Calculated properties

When orthorhombic RePt [Pmma] is calculated with r2SCAN, the mean atomic volume is 14.8 A^3/atom. When ThCr2Si2-type LuIr2Si2 is calculated with r2SCAN, the G-modulus is 111 GPa and the Young's modulus E is 281 GPa. We ran r2SCAN on Li4Cu2SbAsS8 [P1] and found that its formation energy from the elements is -0.75 eV/atom. We ran r2SCAN on the monoclinic Li2GdSiO3N(001) surface [Cm] and found that its surface formation energy is 1.24 J m⁻². We ran HSE06, as a correction to r2SCAN+rVV10 on the (010) surface of GaTi2VO8 [Pc] (atoms: as cut) and found that its IP_HSE06 is 7.65 eV and its depth of the HSE06 conduction band minimum below the vacuum level is 4.37 eV. When Cu2ZnGeTe4 [I-42m] is calculated with r2SCAN+rVV10, the density is 6.00 g cm⁻³, the energy relative to the most stable decomposition products is 13 meV per atom and the cohesive energy is 3.19 eV/atom. Experimentally, it has a density of 6.067 g/cm³ (stannite, 300 K, X-ray). When orthorhombic Li2MgO2 [Pmma] is calculated with HSE06, the mean atomic volume is 10.1 A^3/atom. When the tetragonal ZnBeSiO4(110) surface [I-4] is calculated with r2SCAN, the surface formation energy is 1.57 J m⁻². We ran r2SCAN+rVV10 on monoclinic Rb6Cr2Se7 [C2] and found that its mean atomic volume is 34.8 A^3/atom. When Li4Ba3SrAs4 [P-3m1] is calculated with the study of doping limits (r2SCAN, against HSE06's band edges), the p-type pinning level E_pin − E_VBM is -0.46 eV and the n-type doping limit below the conduction band minimum is -0.25 eV. We ran HSE06 on Li2H4TeO6 [C2/m] and found that its theoretical band-gap energy is 4.80 eV. When Ru7IrB16 [Pmm2] is calculated with r2SCAN, the total magnetic moment per atom is 0.00 μ_B/atom. When monoclinic CaNiGe2O6 [C2/c] is calculated with r2SCAN+U, the formation energy from the elements is -2.16 eV/atom. When orthorhombic FeZrF6 [Immm] is calculated with r2SCAN+U, the maximum on-site magnetic moment is 3.51 μB, the saturation magnetic polarisation Js is 0.00 T and the min(E_non-FM) − EFM is -1 meV per magnetic atom. When rhombohedral Ti3Co4Be7Si [R-3m] is calculated with r2SCAN, the maximum on-site magnetic moment is 1.31 μB, the saturation magnetic polarisation Js is 0.14 T and the abs((N_↑ − N_↓)/(N_↑ + N_↓)) at EF is 25 %. When Ga(OH)2Cl [P1] is calculated with r2SCAN, the bulk modulus is 54 GPa.